We ran r²SCAN on HfNbO4(201) (C2/m, monoclinic) and found that its surface energy is 1.0 J/m2.
As measured, Zn (phase not stated) has a mean surface energy of 0.83 J/m² (high temperature, printed temperature unit doubtful). We ran r2SCAN+rVV10 on face-centered cubic Zn(100) and found that its surface energy is 1.1 J/m2.
We ran r2SCAN+rVV10 on In2VTe4 (P-3m1, trigonal) and found that its density is 5.69 g/cm³, its energy above competing phases is -5 meV/atom and its cohesive energy is 3.38 eV/atom.
We ran r²SCAN on CaPb16Zn3Ti4Nb8O48 (Cm, monoclinic) and found that its formation energy is -2.3 eV/atom.
When Mg3WO6(01-12) (R-3, rhombohedral) is calculated with r²SCAN, the surface energy is 1.2 J/m2.
When TmNiB4 (Pbam, orthorhombic) is calculated with r²SCAN, the bulk modulus is 212 GPa.
When Ca2Pd2Ga (Fdd2, orthorhombic) is calculated with r²SCAN, the volume is 22 Å³/atom.
When Sr24Hf3MoO32 (P4/mmm, tetragonal) is calculated with r²SCAN (remark: the magnetic order is undecided), the largest atomic moment is 1.09 μB, the magnetisation is 0.02 T and the lead of parallel spins over the best other order is 0.0 meV per magnetic atom.
We ran r²SCAN on the (110) surface of AlSb (F-43m) and found that its adsorption energy of whole H2O in r2SCAN is -1.13 eV.
We ran r²SCAN on Ba2GaN (Cmcm) and found that its volume is 28 Å³/atom.
When Ti8Al4CN3(10-12) (P-3m1, trigonal) is calculated with r²SCAN, the work function is 3.7 eV.
We ran r2SCAN+rVV10 on PbTe2 (P-3m1) and found that its density is 7.80 g/cm³, its energy above competing phases is 218 meV/atom, its cohesive energy is 2.79 eV/atom and its states at Fermi level is 0.70 per eV per atom.